ωB97M-V//ωB97X-D3(BJ) predicts that gaseous Cu(NH3) (name: amminecopper) has an anion total energy change from the neutral's equilibrium geometry to its own (a weakly bound complex of fragments) of -0.57 eV.